First-principles data

Task: estimate the transition-state theory on r2SCAN+rVV10 result for the reaction MoF6 → MoF5* + F* at a full inhibitor layer of acetic acid (bound by AcOH + OH* → C2H3O2* + H2O; 3.4 per nm²), less one molecule per cell, on amorphous SiO2 with 4.1 OH/nm² (surface cell area 1.45 nm², p = 10 Pa) (remark: not checked against measurements; an unconfirmed saddle; one patch of a glass that a learned potential made; the product can fall back, so it assumes a further step that takes 1 s; the slab has a lower form; with estimated vibrations).
Answer: log10 of the net rate per site in s⁻¹, ignoring competing reactions (250 °C) -12.6, log10 of the net rate per site in s⁻¹, ignoring competing reactions (400 °C) -12.7 and log10 of the net rate per site in s⁻¹, ignoring competing reactions (550 °C) -12.8